Calculated properties

Task: estimate the DFT-PBE result for a neutral As-on-Ga antisite (next to 4 P) in Ga2AlP2As in Imm2 (30-atom cell, from the pure elements) (remark: doubtful: it includes the strain energy of another functional's geometry).
Answer: formation energy E_f 2.43 eV